First-principles data

PET-OMAD-S (machine-learned potential) gives RbCuTe3 (space group C2/c) (remark: doubtful: it relaxed to a cell whose proportions differ from the given one's by over 8%; without LO-TO splitting) a highest optical phonon frequency at Γ of 181 cm⁻¹.